{"compound": "CoIr4Y", "space_group": "Cmmm, No. 65", "system": "under 10 GPa", "method": "r²SCAN", "d_max from Co to its first coordination shell [Å]": 2.513, "volume strain εV [%]": -3.826}
{"compound": "Co6GeMn5", "space_group": "Immm, No. 71", "system": "-2% axial strain in the [001] direction", "method": "GGA-PBEsol", "d_max from Co to its first coordination shell [Å]": 2.458, "average transverse strain [%]": 0.573}
{"compound": "Co2FeMn3Ni6", "space_group": "Pmm2, No. 25", "system": "(001) biaxial strain, ε = -2%", "method": "GGA-PBEsol", "d_max from Co to its first coordination shell [Å]": 2.501, "perpendicular strain ε⊥ along the (001) normal [%]": 1.182}
{"compound": "CoGeNb", "space_group": "Pnma, No. 62", "system": "+2.25% axial strain in the [001] direction", "method": "r²SCAN", "d_max from Co to its first coordination shell [Å]": 2.996, "average transverse strain [%]": -0.704}
{"compound": "Co2CuNi", "space_group": "P21/m, No. 11", "system": "+3% axial strain in the [100] direction", "method": "GGA-PBEsol", "d_max from Co to its first coordination shell [Å]": 2.564, "average transverse strain [%]": -0.825}
{"compound": "CoPtAl2", "space_group": "P21", "system": "-1.5% uniaxial strain along [100]", "method": "GGA-PBEsol", "d_max from Co to its first coordination shell [Å]": 2.938, "average transverse strain [%]": 0.463}
{"compound": "CoCsS2", "space_group": "Immm, No. 71", "system": "(100) biaxial strain, ε = -0.75%", "method": "r²SCAN", "d_max from Co to its first coordination shell [Å]": 2.219, "perpendicular strain ε⊥ along the (100) normal [%]": 0.404}
{"compound": "CoFeMn2", "space_group": "Amm2, No. 38", "system": "(001) biaxial strain, ε = +0.5%", "method": "r²SCAN", "d_max from Co to its first coordination shell [Å]": 2.501, "perpendicular strain ε⊥ along the (001) normal [%]": -0.373}
{"compound": "Co7Nb2", "space_group": "C2/m, No. 12", "system": "(100) biaxial strain, ε = -1.6%", "method": "GGA-PBEsol", "d_max from Co to its first coordination shell [Å]": 2.759, "perpendicular strain ε⊥ along the (100) normal [%]": 2.031}
{"compound": "CoFe2Ni5", "space_group": "Pmmm, No. 47", "system": "-2.4% axial strain in the [001] direction", "method": "GGA-PBEsol", "d_max from Co to its first coordination shell [Å]": 2.495, "average transverse strain [%]": 0.928}
{"compound": "CoMnNi14", "space_group": "Amm2, No. 38", "system": "-3.6% axial strain in the [010] direction", "method": "r²SCAN", "d_max from Co to its first coordination shell [Å]": 2.494, "average transverse strain [%]": 0.964}
{"compound": "V3Rh3Co2", "space_group": "Immm", "system": "at 12 GPa", "method": "GGA-PBEsol", "d_max from Co to its first coordination shell [Å]": 2.539, "volume strain εV [%]": -4.146}
{"compound": "W2Co3Ag3", "space_group": "Amm2", "system": "at 7.5 GPa", "method": "r²SCAN", "remark": "doubtful", "d_max from Co to its first coordination shell [Å]": 2.886}
{"compound": "CoGeSi", "space_group": "Pnma, No. 62", "system": "+1% axial strain in the [010] direction", "method": "r²SCAN", "d_max from Co to its first coordination shell [Å]": 2.523, "average transverse strain [%]": -0.305}
{"compound": "B2CoMn", "space_group": "Pmc21, No. 26", "system": "under 2 GPa", "method": "GGA-PBEsol", "d_max from Co to its first coordination shell [Å]": 2.133, "volume strain εV [%]": -0.648}
{"compound": "Co4Ni", "space_group": "Immm", "system": "-0.8% biaxial strain in the (100) plane", "method": "r²SCAN", "d_max from Co to its first coordination shell [Å]": 2.487}